We ran r2SCAN on TaFeCoPt (space group Pmmm) and found that its absorption cross section per particle volume (C_abs/V) for a small sphere immersed in water, 400 to 700 nm is 7.4 μm²/μm³ and its absorption cross section per particle volume (C_abs/V) for a small sphere immersed in water, 700 to 1350 nm is 2.3 μm²/μm³.
When Ba2IrGa7 (space group P-4m2) is calculated with r2SCAN, the absorption cross section per particle volume (C_abs/V) for a small sphere immersed in water, 400 to 700 nm is 16 μm²/μm³ and the absorption cross section per particle volume (C_abs/V) for a small sphere immersed in water, 700 to 1350 nm is 4.7 μm²/μm³.
When Sn4Bi2Sb (space group R-3m) is calculated with r2SCAN+rVV10, the absorption cross section per particle volume (C_abs/V) for a small sphere immersed in water, 400 to 700 nm is 4.1 μm²/μm³ and the absorption cross section per particle volume (C_abs/V) for a small sphere immersed in water, 700 to 1350 nm is 1.1 μm²/μm³.
We ran r2SCAN on Ba2Au3Al4Ge (space group P-4m2) and found that its absorption cross section per particle volume (C_abs/V) for a small sphere immersed in water, 400 to 700 nm is 20 μm²/μm³ and its absorption cross section per particle volume (C_abs/V) for a small sphere immersed in water, 700 to 1350 nm is 5.5 μm²/μm³.
When Pt7Ag (space group Fm-3m) is calculated with r2SCAN, the absorption cross section per particle volume (C_abs/V) for a small sphere immersed in water, 400 to 700 nm is 13 μm²/μm³ and the absorption cross section per particle volume (C_abs/V) for a small sphere immersed in water, 700 to 1350 nm is 2.0 μm²/μm³.
When SrLaGa4 (space group Immm) is calculated with r2SCAN, the absorption cross section per particle volume (C_abs/V) for a small sphere immersed in water, 400 to 700 nm is 16 μm²/μm³ and the absorption cross section per particle volume (C_abs/V) for a small sphere immersed in water, 700 to 1350 nm is 6.0 μm²/μm³.